Computed values

[HISS] F_O defect in melt-quenched amorphous InGaZnO₄ (quench rate: 3 K/ps), at an O site originally bonded to Ga at 1.89 Å, Ga at 1.89 Å, Ga at 1.92 Å (remark: a learned potential made the glass; not checked against measurements; one site in one model; includes a lasting rearrangement of the glass): Fermi level, counted upwards from the conduction band minimum, at which the ion takes two electrons and parts into a neutral O vacancy and a distant ion (charge +1) = 0.57 eV